Computed values

## zinc-blende ZnSe (space group F4̄3m), zinc-site germanium (GeZn), zero net charge
r2SCAN results
Ge displacement from the ideal lattice site: 0.00 Å